## Ge3Sn2SeTe4 [Imm2], +3% biaxial strain in the (001) plane, other dimensions held
DFT-HSE06 results
theoretical lowest direct band-gap energy E_dir: 0.445 eV
strain energy E_s: 16.48 meV/atom
avg. in-plane stress (+ = tension): 2.917 GPa